Calculated properties

DFT-LDA run on P21/c monoclinic phase of Hf0.75Zr0.25O2 with Ge dopants occupying 3.12% of cation sites, fully relaxed Hf23Zr8GeO64 supercell, one special quasi-random structure (remark: not checked against measurements) finished: min(a_pc, b_pc, c_pc) = 5.051 Å, intermediate edge length of the pseudocubic cell = 5.130 Å, largest of the three pseudocubic cell lengths = 5.233 Å
DFT (r2SCAN) run on MgZnO2 (Pmc21) with In on 6.25% of the Zn sites (1.3×10²¹ cm⁻³), ordered alloy, periodic array of neutral dopants, at the undoped r2SCAN lattice, no spin-orbit coupling (remark: the same calculation in HSE06 missed its lab check) finished: theoretical bandgap shift of the undoped host with the same number of added electrons and a uniform compensating background = -0.030 eV, optical gap widening in a charged cell of the undoped host with as many extra electrons and a uniform positive background = 1.085 eV, optical effective mass of the undoped host with the same number of electrons added in a jellium background = 0.505 m0, unscreened free-carrier plasma energy of the undoped crystal with as many electrons and a uniform neutralising background = 1.90 eV
PBEsol ΔSCF on r2SCAN+rVV10 geometries run on bare Pd(111) surface, Si atom (in Cl3Si; bonded to 3 Cl, and to 3 Pd of the surface) of reacted Si2Cl6 (split into Cl3Si (on Pd), 2 × Cl (on Pd) and ClSi (on Pd)), 0.95 nm⁻² coverage (remark: its lab check passed, but had no case like this; other products may be lower) finished: binding energy of the Si 2p3/2 photoemission line (zero at the Fermi level, calibrated using one measured line) = 101.07 eV
optB88-vdW//rev-vdW-DF2 run on Hdmap adsorbed on Al-terminated NiAl(100), Hdmap: 1-dimethylamino-2-propanol (remark: the same calculation in rev-vdW-DF2 missed its lab check on binding energies) finished: harmonic free energy of adsorption at 10 Pa and 200 °C = -0.24 eV, harmonic free energy of adsorption at 10 Pa and 300 °C = 0.05 eV, harmonic free energy of adsorption at 10 Pa and 400 °C = 0.34 eV